DFT results

| crystal | symmetry | theory | Bader partial charge averaged over H sites [e] |
|---|---|---|---|
| C7H5N | C2/c | r2SCAN+rVV10 | 0.09 |